DFT results

Q: What does PBEsol0 give for Be4Si4SbNAs6 (space group P1)?
A: The optical transition energy (median) is 5.743 eV.

Q: What does r²SCAN give for a neutral Nb vacancy in Nb4Pd5 (space group I4/mmm) (27-atom cell, Nb-rich)?
A: The formation energy E_f is 2.1 eV.

Task: estimate the optB86b-vdW result for the (010) facet of TaW2Mo intermetallic (space group #44) (6.7 Å slab) (remark: doubtful).
Answer: electronic density of states near the Fermi level (within about 0.2 eV) 0.999 states/eV per atom

Task: estimate the HSE03 result for the (0001) surface of Y2Pt6P (space group R-3m) (11.3 Å film).
Answer: work function φ 4.7 eV

Task: estimate the LDA result for the (101) facet of Zr4NiGa intermetallic (space group #124) (6.1 Å slab).
Answer: work function φ 3.9 eV

Task: estimate the PET-OMat-S (machine-learned potential) result for the (010) surface of Sr4Cu2Al3 (space group C2/m) (4.0 Å film).
Answer: surface formation energy 0.6 J/m2

Q: What does GFN1-xTB (tight binding) give for Ge-site Bi (site 2 of 8) in Ge2Si (space group #1) (substitution level 1/16)?
A: The calculated highest occupied to lowest unoccupied eigenvalue gap is 0.000 eV.

Q: What does GGA-PBEsol give for the (110) surface of Rb2AgNiF6 (space group Fm-3m) (8.9 Å film)?
A: The surface formation energy is 0.4 J/m2.

Task: estimate the r2SCAN+D3(BJ) result for the (11-20) facet of HfTiPd4Al2 intermetallic (space group #187) (8.4 Å slab).
Answer: electronic density of states near the Fermi level (within about 0.2 eV) 0.678 states/eV per atom

Task: estimate the HSE result for Ti6Ni3AgAl2 intermetallic (space group #107).
Answer: calculated electronic band gap 0.0 eV

Task: estimate the HSE result for a neutral F vacancy (4-fold site) in calcium fluoride (CaF2) (space group #62) (24-atom supercell).
Answer: calculated widest band gap in the vicinity of the Fermi level 6.564 eV, calculated highest occupied to lowest unoccupied eigenvalue gap 1.698 eV, total spin moment ms of the cell 1 Bohr magnetons and largest local magnetic moment (spin contribution) 0.043 Bohr magnetons
Experiment gives undoped CaF2 (Fm-3m) a band gap of 12.6 eV.

Q: What does GGA-PBEsol give for the (100) facet of barium gallium germanide (BaGa2Ge2) (space group #139) (8.9 Å slab)?
A: The surface formation energy is 0.6 J/m2.

Task: estimate the r2SCAN+SOC result for the (11-20) surface of Au3Cu (space group R-3m) (8.5 Å film).
Answer: electronic density of states near the Fermi level (within about 0.2 eV) 0.322 states/eV per atom

Task: estimate the HSEsol+SOC result for the (010) facet of AgBi2O3F (space group #11) (5.3 Å slab).
Answer: calculated electronic band gap 2.9 eV

Task: estimate the HSE12 result for the (101) facet of strontium tin phosphide (Sr4SnP) (space group #123) (4.4 Å slab).
Answer: calculated electronic band gap 0.0 eV

Q: What does optPBE-vdW give for Sn substituting for In (site 1 of 2) in HfTiNi2Cu2In2 (space group P-4m2) (1 in 8)?
A: The electronic density of states near the Fermi level (within about 0.4 eV) is 0.445 states/eV per atom.

Task: estimate the r2SCAN+rVV10 result for the (100) facet of ScGeSe (space group #129) (11.0 Å slab).
Answer: work function φ 4.5 eV

Q: What does r²SCAN give for the (10-10) surface of FeCo4Pt (space group P6/mmm) (3.5 Å film)?
A: The work function φ is 4.1 eV.

Q: What does rev-vdW-DF2 give for a neutral In vacancy (4-fold site) in ZnIn2S4 (space group P63mc) (42-atom cell)?
A: The average nearest-neighbor outward relaxation at the defect site is -0.342 Å and the largest host-atom relaxation distance is 0.406 Å.

Task: estimate the GGA-PBEsol result for the (100) facet of Pt8Ag intermetallic (space group #139) (15.1 Å slab).
Answer: electronic density of states near the Fermi level (within about 0.2 eV) 1.275 states/eV per atom

Task: estimate the GGA-PBEsol result for cesium potassium sulfide (CsKS2) (space group #189).
Answer: V/N 34 Å³ per atom

Q: What does HSE give for the (100) surface of NiTaO4 (space group I41md) (9.8 Å film)?
A: The calculated electronic band gap is 1.5 eV.

Q: What does r2SCAN+SOC give for Ti3TaC2N2 (space group R-3m)?
A: The electronic density of states near the Fermi level (within about 0.2 eV) is 0.355 states/eV per atom.

Task: estimate the GGA-PBEsol result for Ag-site Cd in silver titanium fluoride (Ag2TiF6) (space group #162) (substitution level 1/6).
Answer: calculated widest band gap in the vicinity of the Fermi level 1.804 eV and calculated highest occupied to lowest unoccupied eigenvalue gap 0.000 eV